Calculated properties

r2SCAN+rVV10 gives PtGeTe (#29) a volume of 20.6 Å³/atom.